NiGaAs in No. 216
functional: SevenNet-0 (machine-learned potential)
volume: 15.9 Å³/atom